{"compound": "Mo-on-Mo(321) thermal ALD (precursor: Mo(N(CH3)2)4, reactant: HCOOH)", "system": "doses: 10 Pa for 2 s then 100 Pa for 10 s, with 5 s purges", "method": "a mean-field microkinetic model on RPBE//rev-vdW-DF2 (worse than guessing on published processes)", "remark": "this model missed its lab check; every site acts as a step edge in the model; the model has no sink for the precursor's carbon, so any that stays limits growth; saturation is unsure, as dense layers rebuild the surface; no growth of Mo, with solid Mo2C favoured; that may be false, as this functional puts deposition too far uphill", "net Mo growth per cycle (100 °C) [atoms/nm²]": 0.00, "net Mo growth per cycle (200 °C) [atoms/nm²]": 0.00}